Computed values

vdW-DF-cx run on MgCdSSe in P3m1, +2.4% biaxial strain in the (10-10) plane finished: volume = 27 Å³ per atom
DFT (r2SCAN) run on Pb2LaNbO6 in Pmm2 finished: volume = 17 Å³ per atom